Calculated properties

According to PBEsol, Al substituting for Pt in L12 MnPt3 (Pm-3m) (1 in 24) has a density of states within about 0.4 eV of the Fermi level of 0.719 states/eV per atom, a spin polarisation near the Fermi level of 41.81 % and a largest spin moment on one atom of 3.793 μB.